Simulation summary

Crystal	Symmetry	Functional	Calculated energy band gap [eV]
Cl1 Gd1 I2	C2/m, no. 12	HSE	3.75
Cr1 Nb1 O6 V1	P4_2nm, no. 102	HSE	2.21